* cubic perovskite SrMoO3: r²SCAN theoretical electronic band gap 0.00 eV